Computed values

Ca4HgPb2 (R-3m) by DFT (r2SCAN) (remark: doubtful: so small a gap may close between the k-points) → calculated energy gap 0.04 eV
AgCu2Bi4 (R-3m), at 1.5 gigapascals by rMS-RPBEl → calculated energy gap 0.00 eV
Ni2Se3 (R-3m), fixed Pd2Se3 cell by TM → calculated energy gap 0.00 eV
RbScI4O12 (C2) by SOGGA → calculated energy gap 3.58 eV
niobium dioxide (I4_1/amd) by DFT (r2SCAN) → calculated energy gap 0.00 eV [experiment: NbO2 (I41/a): band gap 0.88 eV]
CaCdTi4O8 (Amm2) by DFT (r2SCAN) → calculated energy gap 0.00 eV
Ag2GeSiTe4 (Fmm2), -2% strain applied along the [001] axis by hybrid DFT (HSE06) → calculated energy gap 0.52 eV
TiTa2SnS8 (P2/m), fixed TiTa2VS8 cell by HSE06+D3(BJ) → calculated energy gap 0.00 eV
Ga7P2As4Sb (R3m) by hybrid DFT (HSE06) → calculated energy gap 0.51 eV
Al2In2NPAs2 (Aem2) by DFT-PBEsol → calculated energy gap 0.00 eV
osmium tetrachloride (Cmmm), +2% isotropic strain within the (001) plane by GW (G₀W₀@r²SCAN) → calculated energy gap 2.41 eV
C6H12N2Te4Sn (C2/c) by HISS+SOC → calculated energy gap 2.34 eV